DFT results

| compound | symmetry | system | functional | remark | result |
|---|---|---|---|---|---|
| Mg$_4$Si$_3$GeN$_8$ | P1, No. 1 | under uniaxial strain of +1.2% in the [010] direction | DFT-r2SCAN | - | strain-induced change in total energy 1.218 meV per atom; uniaxial stress (+ tensile, − compressive) 3.012 GPa |
| LiZnPO4 | I-4 | +1% uniaxial strain along [100] | optB88-vdW+U | - | strain-induced change in total energy 0.142 meV per atom; uniaxial stress (+ tensile, − compressive) 0.587 GPa |
| BaAg$_2$TiF$_8$ | P2/m, No. 10 | +1.5% isotropic strain within the (100) plane | PBEsol+U | - | strain-induced change in total energy 1.961 meV per atom; average in-plane normal stress (+ tensile, − compressive) 1.337 GPa |
| Sb$_4$Se$_3$ | R$\bar{3}$m, No. 166 | under uniaxial strain of +2% in the [1$\bar{1}$00] direction | rev-vdW-DF2 | - | strain-induced change in total energy 1.950 meV per atom; uniaxial stress (+ tensile, − compressive) 1.073 GPa |
| MgZn$_4$Se$_3$Te$_2$ | R3m, No. 160 | +2% biaxial strain in (0001), no Poisson relaxation | DFT-PBEsol | - | strain-induced change in total energy 7.445 meV per atom; average in-plane normal stress (+ tensile, − compressive) 2.245 GPa |
| ScInAl$_2$N$_4$ | R3m, No. 160 | +1.5% biaxial strain in (0001), no Poisson relaxation | DFT-PBEsol | - | strain-induced change in total energy 7.442 meV per atom; average in-plane normal stress (+ tensile, − compressive) 7.977 GPa |
| TaRu5Si4 | P4/mmm | +0.75% biaxial strain in the (110) plane | DFT-r2SCAN | doubtful | strain-induced change in total energy 1.838 meV per atom |
| ceria (CeO2) | Fm-3m | +1% biaxial strain in the (001) plane | DFT-PBEsol | - | strain-induced change in total energy 2.868 meV per atom; average in-plane normal stress (+ tensile, − compressive) 3.890 GPa |
| Li$_2$Nb$_2$Se$_3$S | P3m1, No. 156 | under uniaxial strain of -1.5% in the [11$\bar{2}$0] direction | DFT-r2SCAN | - | strain-induced change in total energy 1.964 meV per atom; uniaxial stress (+ tensile, − compressive) -2.418 GPa |
| InAl$_3$P$_2$Sb$_2$ | Cm, No. 8 | shear strain of +2.25% between the [010] and [001] directions | DFT-PBEsol | - | strain-induced change in total energy 1.277 meV per atom; shear component of the stress tensor 0.709 GPa |
| zinc-blende HgSe | F-43m | +2% biaxial strain in the (110) plane, other dimensions held | PBEsol+D3 | - | strain-induced change in total energy 7.376 meV per atom; average in-plane normal stress (+ tensile, − compressive) 2.255 GPa |
| Rh$_2$In$_3$ | P$\bar{3}$m1, No. 164 | under uniaxial strain of -1.6% in the [0001] direction | PET-OMat-S (machine-learned potential) | - | strain-induced change in total energy 2.461 meV per atom; uniaxial stress (+ tensile, − compressive) -2.612 GPa |